According to vdW-DF3-opt2, Al5Cu (101) in #123 (8.2 Å slab) has a vacuum work function of 4.03 eV.
At the HSE06 level, a neutral S vacancy (3-fold site) in La4MnOS6 in P63mc (24-atom cell) (remark: not the ground state) shows a calculated largest eigenvalue gap in the neighborhood of the Fermi level of 1.939 eV, a calculated electronic gap between occupied and empty levels of 0.479 eV, a total spin moment m_s of the cell of 10 μB and a largest single-site spin moment (m_max) of 4.474 μB.
At the r2SCAN+SOC level, Ga9Zr2Y in #123 (remark: doubtful) shows a N(E) within ~0.4 eV of E_F of 0.362 states/eV per atom.
According to rev-vdW-DF2, Cd replacing Hg (4-fold site) in HgS in #31 (on 1 of 12 sublattice sites) (remark: doubtful: a label or description may not fit the structure that was computed) has an a-axis lattice constant of 11.51 Å, a unit-cell parameter b of 4.000 Å and a c-axis length of 6.331 Å.